r²SCAN run on AuAg2Sn (space group P3m1, #156) finished: formation energy = 0.11 eV/atom
r2SCAN+rVV10 run on Hf3Ge (space group Pm-3m, #221) finished: formation energy = -0.30 eV/atom
MS-B86bl run on CrNi5 (space group P4/mmm, #123) (remark: doubtful: it includes the strain energy of another functional's geometry) finished: formation energy = 0.05 eV/atom
LDA run on Sc3SnO (space group Pm-3m, #221) finished: formation energy = -1.79 eV/atom
PBEsol run on MgZn3S2Se2 (space group C2, #5) finished: formation energy = -0.88 eV/atom
LDA run on Cu6InSn (space group P-6m2) finished: formation energy = -0.01 eV/atom
AM05 run on Ta2V4AsP5 (space group Cm, #8) (remark: doubtful: it includes the strain energy of another functional's geometry) finished: formation energy = -0.87 eV/atom
mBEEF run on MgSc2O (space group R3m, #160) (remark: doubtful: it includes the strain energy of another functional's geometry) finished: formation energy = -1.50 eV/atom